Simulation summary

| Crystal | Symmetry | System | Method | Remark | Energy of adsorption per hydrogen atom from 1/2 H2, negative when bound, neglecting zero-point vibrations [eV] |
|---|---|---|---|---|---|
| NbAs (niobium arsenide) | I4_1md, No. 109 | free-standing 2.95 nm thick (001) film, 20 atomic planes, different top and bottom terminations (top: Nb), ordered array of 8.3 H adatoms per nm² on the upper surface | r²SCAN | not checked against measurements; magnetic here, unlike the bulk, perhaps spuriously; not relaxed again in its lowest spin state | -0.70 |